Simulation summary

KGe$_{2}$N$_{3}$(110) surface [Cmc2$_{1}$, orthorhombic] by r2SCAN -> ionization potential 3.86 eV
Ba$_{2}$CdAs$_{2}$(130) surface [Cmc2$_{1}$, orthorhombic] by r2SCAN+rVV10 -> ionization potential 3.26 eV
LiTmW$_{2}$O$_{8}$(100) surface [P2/c, monoclinic] by r2SCAN (remark: 4f levels left out) -> ionization potential 7.49 eV
durangite (NaAl(AsO$_{4}$)F), (100) facet by r2SCAN -> ionization potential 7.67 eV
TlPd$_{3}$O$_{4}$(110) surface [Fm-3m, cubic] by r2SCAN -> ionization potential 5.24 eV
MgTe(100) surface [Fm-3m, cubic] by r2SCAN+rVV10 -> ionization potential 5.17 eV
ordered Mg$_{0.75}$Cd$_{0.25}$S(102) surface [I-42m, tetragonal] by r2SCAN+rVV10 -> ionization potential 6.58 eV
pyrochlore-type Sc$_{2}$Si$_{2}$O$_{7}$(110) surface by r2SCAN -> ionization potential 6.39 eV
Ba2SiSe4 [P21/m], (10-1) surface by r2SCAN -> ionization potential 4.38 eV
alpha-cristobalite SiO$_{2}$(101) surface [P4$_{1}$2$_{1}$2, tetragonal] by r2SCAN -> ionization potential 8.11 eV [experimental value: SiO2 (amorphous): ionisation energy = 9.4 eV]
MgGaAlO4 [P4122], (110) surface by r2SCAN -> ionization potential 6.50 eV
Tl2Te3 [C2/c], (10-1) surface by r2SCAN -> ionization potential 4.79 eV